Pb2ZrS4 [Pbam] by DD-r2SCANH with spin-orbit coupling → calculated energy band gap 1.85 eV
tetragonal Na2HgSiSe4 [I-4, no. 82] by r2SCANh → magnetization M 0.00 Bohr magnetons per atom